Calculated properties

ZrNb2Os (space group P42/mmc), wavelength: 633, thickness: 10
functional: r²SCAN
chroma √(a*² + b*²): 2
total solar absorptance of a smooth, flat surface: 33 %
light transmittance τv of a layer of thickness 10 nm under daylight illumination: 11 %
photon-energy span of the hyperbolic band: 0.00 eV
difference in %R between polarizations (λ = 633 nm): 7 points
spectrally averaged (400–700 nm) volume-normalised absorption of a small nanosphere in water: 9.1 μm² per μm³

Ca2GeAsN2 (space group P4mm, tetragonal), wavelength: 633, thickness: 20
functional: r²SCAN
chroma √(a*² + b*²): 9
total solar absorptance of a smooth, flat surface: 44 %
luminous transmittance T_lum at a film thickness of 20 nm: 48 %
photon-energy span of the hyperbolic band: 1.26 eV